Formula  Symmetry  System  Method  Remark  Result
monoclinic HfO2  P21/c  Sn on Hf's site next to Y on Hf's site, charge +1, spin 1, about C1 symmetry, nucleus: Y with 7 O at 2.20 to 2.38 Å, part of the defect, 2.25 Å from the atom with the most spin  r²SCAN on HSE06 geometries  the isotropic part lacks core polarization  ⁸⁹Y isotropic hyperfine coupling constant -3.31 MHz; axial component b of the ⁸⁹Y hyperfine tensor (where A∥ = a + 2b) -1.54 MHz
Ru(0001) with 1 ML of H in fcc sites  -  C atom (in a molecule with no bond to the surface; bonded to 3 H and C; one of 2 alike) of intact adsorbed Ru(EtCp)2, 0.99 nm⁻² coverage  r²SCAN on r²SCAN+rVV10 geometries  -  Bader effective charge of carbon in the ground state 0.01 e; Bader charge on core-ionised C, counting the hole's positive charge -1.10 e; adsorbate's uptake of Bader electrons in response to core ionisation (overstates the charge transfer) 0.23
InP  -  interstitial argon atom (Ar(i)), ground-state configuration along the migration path  DFT-r2SCAN  a rival form or path lies close; this method missed its lab check  V_rel (q = 0) 25.8 Å3
indium solute at the Σ11[1-10](332) symmetrical tilt grain boundary in face-centered cubic copper  -  1 solute atom per 1.20 nm²  DFT-r2SCAN  only its sign was checked against measurements  Rice-Wang change in work of separation per solute atom, solute left in its as-cleaved position (negative if embrittling) -0.53 eV; Δ(2γ_int), solute left at its as-cleaved site -0.07 J m-2
α-quartz SiO2(0001) with 9.7 F per nm²  -  etch step (*O)2SiF2 + HF(g) + H2O(g) → (*O)SiF3 + *OH + H2O(g) (HF breaking the Si-O back bond, with H2O as the proton's relay), 1.44 nm² cell  r²SCAN+rVV10  -  zero-point energy correction to the co-adsorption energy of the two reactant molecules 0.17 eV
an O vacancy with added H near the interface of amorphous Al2O3 on amorphous SiO2  -  0.5 Å into the amorphous Al2O3 from interface 2  DFT-r2SCAN  one site in one model; the passivant doesn't stay bonded at the defect; its depth differs with its charge; this method missed its lab check  length of the O-H bond, charge +3 0.986 Å; harmonic-approximation O-H stretch wavenumber ν̃ at q = +3 3398 cm-1; anharmonic ν(O-H), q = +3 3158 cm-1; harmonic O-D stretch wavenumber at charge state +3 2473 cm-1; anharmonically corrected O-D stretch wavenumber for charge state +3 2347 cm-1
gaseous RuCp(SiH3)(CO)  -  name: carbonyl(cyclopentadienyl)(silyl)ruthenium  G0W0@ωB97X-D3(BJ)//ωB97X-D3(BJ)  not checked against measurements  binding energy of occupied level 1, counted from the highest, with levels of like energy grouped 8.0 eV; binding energy of occupied level 2, counted from the highest, with levels of like energy grouped 8.2 eV; binding energy of occupied level 3, counted from the highest, with levels of like energy grouped 9.0 eV; binding energy of occupied level 4, counted from the highest, with levels of like energy grouped 9.3 eV; binding energy of occupied level 5, counted from the highest, with levels of like energy grouped 9.7 eV; binding energy of occupied level 6, counted from the highest, with levels of like energy grouped 10.7 eV
Si(110), with one H on each top Si atom  -  etch step H2O2(g) → H2O (near the surface, with no covalent bond to it) + O (on the site's own Si and its neighbour Si), with the surface's Si-Si (the named bond) parted (the first reaction of H2O2 near the Si-Si chain bond of (*Si)(*SiH)Si(OH)2; once the site has reacted with 1 H2O), 1.25 nm² cell  HSE06-D3(BJ)//r²SCAN+rVV10  r2SCAN+rVV10 missed its lab check on barriers; another bond may react more easily  E(TS) − E(adsorbed reactants) 1.07 eV; E_TS (relative to separated reactants) 0.53 eV; backward activation energy E_a,b 5.95 eV
amorphous In-Ga-Zn oxide (In:Ga:Zn = 3:2:1)  -  O atom (bonded to 2 In and 1 Ga at 1.88 to 2.10 Å), defect-free, quenched sample 8  LAK on r²SCAN geometries  such values missed their lab check; a learned potential made the glass  nuclear quadrupole coupling constant C_Q of ¹⁷O 3.39 MHz
cubic Y2O3  Ia-3  Fe on Y's site, charge -1, spin 2, on the Y site with 6 O at a mean 2.28 Å, about Ci symmetry, nucleus: O with 3 Y at 2.22 to 2.28 Å and 1 Fe at 2.30 Å, 2.3 Å from the atom with the most spin, mean of 4 alike  r²SCAN on HSE06 geometries  in a test radical the isotropic part was over 25% off the all-electron value  ¹⁷O isotropic hyperfine coupling constant -7.80 MHz; ¹⁷O dipolar hyperfine coupling T (A∥ = a_iso + 2T) -1.59 MHz
the aqueous equilibrium [Pt(C5H7O2)(H2O)2]⁺ ⇌ [Pt(C5H7O2)(OH)(H2O)] + H⁺  -  ligand, in any protonation state: acetylacetonate  PBE0-D3(BJ)/SMD//B3LYP-D4 with 12 explicit outer waters  the same calculation in ωB97M-V/SMD missed its lab check; the method's mean absolute error on like measurements is 2.2 log units  ionisation constant pKa at 25 °C 3.1
ZnO  -  rhodium-for-zinc substitution (Rh(Zn)), charge 0, spin 3/2, about C3v symmetry, nucleus: Zn with 4 O at 1.96 to 1.98 Å, 3.24 Å from the atom with the most spin, mean of 3 alike  DFT-HSE06  the isotropic part lacks core polarization  isotropic hyperfine coupling constant of ⁶⁷Zn -1.02 MHz; ⁶⁷Zn dipolar hyperfine coupling T (A∥ = a_iso + 2T) -0.13 MHz
ligand swap between (COD)PtH(CH3) and SiH4 in the gas phase, forming (COD)PtH2 + SiH3CH3  -  cod: 1,5-cyclooctadiene  r²SCAN-D4//ωB97X-D3(BJ)  not checked against measurements  enthalpy of the singlet transition state for step 1 of 2 relative to the separated reactants at 298 K 40.5 kJ mol⁻¹
amorphous Ga2O3  -  Ga atom (with a share of the trapped electrons; neighbours O at 1.90, 1.94 and 1.96 Å; nearest metal Ga at 2.45 Å; 2.54 Å from the defect) at interstitial H (charge -1; as a hydroxyl; nearest metals Ga at 2.4 Å, Ga at 2.5 Å, Ga at 2.7 Å, Ga at 2.9 Å and Ga at 3.2 Å)  HSE06 ΔSCF on r²SCAN geometries  not checked against measurements; a learned potential made the glass; metals trap two of the electrons; includes a lasting rearrangement of the glass; without the cell's charged background, about 0.2 eV higher per unit of positive charge  Ga 2p core-level binding energy shift relative to the Ga average in the defect-free film -0.48 eV
GaP  -  tantalum-for-gallium substitution (Ta(Ga)), net magnetization 1 μB (q = +1), 2 μB (q = 0)  DD-r²SCAN  such values missed their lab check  photon energy of vertical emission on electron capture at charge +1, if radiative 1.47 eV; vertical absorption energy for exciting an electron from the defect at charge 0 to the conduction band 1.69 eV; vertical photoluminescence energy for hole capture at charge 0 0.66 eV; vertical photoionisation energy for hole release from charge state +1 0.89 eV
a-Ga-Zn-O (cation ratio Ga:Zn = 1:5)  -  Zn atom (bonded to 4 O at 1.87 to 2.12 Å), sample 7, generated by quenching, no defect introduced  LAK on r²SCAN geometries  such values missed their lab check; a learned potential made the glass  ⁶⁷Zn NQCC (C_Q) 25.6 MHz